DFT results

We ran rev-vdW-DF2 on the elementary step Ti(HI)(NH)I2* → Ti(NH)I2* + HI* on TiN(100) with mixed N/Ti termination and found that its dTS(Ti-I), breaking bond is 3.89 Å, its magnitude of the imaginary frequency at the transition state in the rigid-slab approximation is 16 cm-1, its net QTAIM charge on the adsorbate in the transition state is -0.47 e and its ZPE correction to Ea,fwd is 0.00 eV.

When TiI* → Ti* + I* on Si-terminated TiSi2(111) in the C54 structure is calculated with rev-vdW-DF2, the dTS(Ti-I), breaking bond is 4.12 Å, the magnitude of the imaginary frequency at the transition state in the rigid-slab approximation is 19 cm-1, the net QTAIM charge on the adsorbate in the transition state is 0.52 e and the ZPE correction to Ea,fwd is -0.01 eV.